Simulation summary

La$_4$SiPBr$_2$ (space group P2/m) / r2SCAN+rVV10 / average Bader charge of La: 1.44 e / average Bader charge of Si: -2.01 e / average Bader charge of P: -1.94 e / average Bader charge of Br: -0.91 e
Rb$_2$Mg$_2$InBr$_7$ (space group I4/mmm) / r2SCAN+rVV10 / average Bader charge of Rb: 0.86 e / average Bader charge of Mg: 1.72 e / average Bader charge of In: 0.80 e / average Bader charge of Br: -0.85 e
Ni(NH$_2$SO$_3$)$_2$·4H$_2$O (space group P$\bar{1}$) / r2SCAN+U+rVV10 / average Bader charge of N: -1.33 e / average Bader charge of H: 0.59 e / average Bader charge of Ni: 1.37 e / average Bader charge of S: 3.85 e / average Bader charge of O: -1.35 e
Ag$_2$Ni$_2$RhO$_6$ (space group C2/m) / r2SCAN+U / average Bader charge of Ag: 0.64 e / average Bader charge of Ni: 1.43 e / average Bader charge of Rh: 1.60 e / average Bader charge of O: -0.96 e
YTiIr$_2$ (space group Fm$\bar{3}$m) / r2SCAN / average Bader charge of Y: 1.66 e / average Bader charge of Ti: 1.53 e / average Bader charge of Ir: -1.59 e
CsY$_{10}$C$_4$I$_{18}$ (space group P$\bar{1}$) / r2SCAN+rVV10 / average Bader charge of Cs: 0.86 e / average Bader charge of Y: 1.82 e / average Bader charge of C: -1.56 e / average Bader charge of I: -0.71 e
Zr$_2$Ir$_3$Si$_5$ (space group Ibam) / r2SCAN / average Bader charge of Zr: 1.73 e / average Bader charge of Ir: -2.59 e / average Bader charge of Si: 0.86 e
Ag$_2$MgTeS$_4$ (space group Imma) / r2SCAN / average Bader charge of Ag: 0.51 e / average Bader charge of Mg: 1.70 e / average Bader charge of Te: 1.17 e / average Bader charge of S: -0.97 e
Y$_2$PdGa$_2$ (space group C2/m) / r2SCAN / average Bader charge of Y: 1.65 e / average Bader charge of Pd: -1.37 e / average Bader charge of Ga: -0.96 e
CuNbSe2 (space group P63mc) / r2SCAN / average Bader charge of Cu: 0.43 e / average Bader charge of Nb: 1.33 e / average Bader charge of Se: -0.88 e
Hg6TiP4Cl7 (space group Pa-3) / r2SCAN / average Bader charge of Hg: 0.49 e / average Bader charge of Ti: 1.88 e / average Bader charge of P: -0.05 e / average Bader charge of Cl: -0.66 e
MnSnRuO$_6$ (space group P4$_2$nm) / r2SCAN+U / average Bader charge of Mn: 2.04 e / average Bader charge of Sn: 2.61 e / average Bader charge of Ru: 1.97 e / average Bader charge of O: -1.10 e
perovskite PbRuO$_3$ (space group Pnma) / r2SCAN / average Bader charge of Pb: 1.47 e / average Bader charge of Ru: 1.82 e / average Bader charge of O: -1.10 e
Ca$_4$AgAu$_5$ (space group P4/mmm) / r2SCAN / average Bader charge of Ca: 1.40 e / average Bader charge of Ag: 0.10 e / average Bader charge of Au: -1.14 e
FeCu2Al7 (space group P4/mnc) / r2SCAN / average Bader charge of Fe: -5.42 e / average Bader charge of Cu: -1.79 e / average Bader charge of Al: 1.28 e
CaCu$_5$Al$_2$ (space group Immm) / r2SCAN / average Bader charge of Ca: 1.38 e / average Bader charge of Cu: -0.77 e / average Bader charge of Al: 1.25 e
C$_{11}$H$_{13}$BrO$_3$ (space group C2) / r2SCAN+rVV10 / average Bader charge of C: 0.22 e / average Bader charge of H: 0.10 e / average Bader charge of O: -1.20 e / average Bader charge of Br: -0.09 e
Mn$_3$SiS$_2$F$_6$ (space group C2) / r2SCAN+U / average Bader charge of Mn: 1.43 e / average Bader charge of Si: 3.42 e / average Bader charge of S: -1.22 e / average Bader charge of F: -0.88 e
YPd$_2$Ga (space group Pnma) / r2SCAN / average Bader charge of Y: 1.76 e / average Bader charge of Pd: -0.93 e / average Bader charge of Ga: 0.09 e
Nb$_5$Pd$_4$As$_4$ (space group I4/m) / r2SCAN / average Bader charge of Nb: 1.01 e / average Bader charge of Pd: -0.38 e / average Bader charge of As: -0.87 e
Zn$_6$Ga$_{12}$Al (space group R$\bar{3}$) / r2SCAN / average Bader charge of Zn: 0.04 e / average Bader charge of Ga: -0.11 e / average Bader charge of Al: 1.11 e
ZrTi$_4$Co (space group C2/m) / r2SCAN / average Bader charge of Zr: 0.78 e / average Bader charge of Ti: 0.33 e / average Bader charge of Co: -2.10 e
RbGe$_2$Br$_5$ (space group Cmcm) / r2SCAN+rVV10 / average Bader charge of Rb: 0.85 e / average Bader charge of Ge: 1.00 e / average Bader charge of Br: -0.57 e
Rb$_3$LiMn$_2$Cl$_8$ (space group P$\bar{3}$m1) / r2SCAN+U+rVV10 / average Bader charge of Rb: 0.88 e / average Bader charge of Li: 0.92 e / average Bader charge of Mn: 1.40 e / average Bader charge of Cl: -0.79 e